compound, space group, case, functional, remark, effective mass of electrons [m₀], experiment
Ba2AlSbO6, P4/mmm, -, PBE, -, 0.23, -
thortveitite-type zinc pyrovanadate, -, -1.2% axial strain in the [100] direction, r2SCAN, -, 1.44, -
ordered Sn0.5Ge0.5Se0.5Te0.5, Pmc2_1, -2% (100) biaxial strain, rev-vdW-DF2, doubtful: the gap is so narrow that the bands may be inverted, 0.16, -
cubic perovskite BZO, -, -, revPBE, -, 0.51, -
Li4SrN2, I4_1/amd, -, PBEsol, -, 0.27, -
RbScHf2O6, Amm2, under 5 GPa, r2SCAN, doubtful, 2.08, -
ZrTeO5, Amm2, -, PBEsol, doubtful: the gap is so narrow that the bands may be inverted, 0.71, -
ordered Sn0.25Ge0.75Se, Cc, -, PBE, -, 0.21, -
ordered Na0.5Li0.5NbO3, R3, +2.4% (0001) biaxial strain, PBEsol, doubtful, 1.32, -
SrPbO2, Pma2, -, PW91, -, 0.25, -
Si5GeN8, Pm, -0.8% biaxial strain in the (100) plane, GFN1-xTB (tight binding), -, 0.89, -
MgCd2ZnO4, Pm, +1% uniaxial strain along [001], PBE, -, 0.14, -
GeSi2O6, C2/c, -, GLLB-SC, -, 0.56, -
indium monosulfide (InS), -, "two-dimensional structure, +2.4% uniaxial strain along the shortest lattice vector, other dimensions fixed", PBEsol, -, 0.23, -
ScPb2TaO6, Pmm2, -, PBEsol, -, 0.32, -
CdSnO3, R32, "+1.6% biaxial strain in the (11-20) plane, other dimensions held", PBEsol, -, 0.13, -
ordered Hf0.5Zr0.5S2, -, two-dimensional structure, PBEsol, doubtful, 0.45, -
ordered Ge0.25Si0.75O2, Immm, +1.5% (010) biaxial strain, r2SCAN, -, 0.42, -
ordered Na0.5Li0.5Ta0.5Nb0.5O3, C2, -, PBE, doubtful, 3.17, -
hexagonal diamond (carbon), -, +1.6% (0001) biaxial strain, revPBE+D3(BJ), -, 0.36, "unstrained C (diamond, Fd-3m): electron mass 0.386 m_e (single crystal, conductivity, time-resolved cyclotron resonance)"
α-LiAlO2, R-3m, -, PBEsol+D3(BJ), -, 0.52, -
ordered Sn0.5Si0.5C, P3m1, -, PBEsol, -, 0.41, -
vacancy-ordered double perovskite Cs2PtCl6, Fm-3m, +1% uniaxial strain along [111], LDA, -, 0.79, -
CdZnTe2, P-4m2, -3% biaxial strain in the (001) plane, revTPSS, -, 0.09, -
Ge2Si3, R3m, "+3% biaxial strain in the (0001) plane, other dimensions held", GFN1-xTB (tight binding), -, 0.34, -
HfWO5, I4mm, -, PBEsol, -, 0.41, -
AgInI2, -, "two-dimensional structure, uniaxial ε = -1.6% along the shortest lattice translation", LAK, "doubtful: the k-points may have missed a band edge, or a crossing of bands", 0.57, -
La3Ti2N3O4, I-4m2, -4.5% (001) biaxial strain, PBE, -, 0.50, -
ordered Ga0.5Al0.5As, P3m1, +2.4% (0001) biaxial strain, PBEsol, -, 0.09, -
YSc2AlN4, I-4m2, -1.5% biaxial strain in the (001) plane, PBEsol, doubtful: the gap is so narrow that the bands may be inverted, 0.16, -
HfSi2O6, C222, +1% uniaxial strain along [010], PBE, -, 0.59, -
ScYO3, P6_3/mmc, under 9 GPa, PBEsol, doubtful, 0.68, -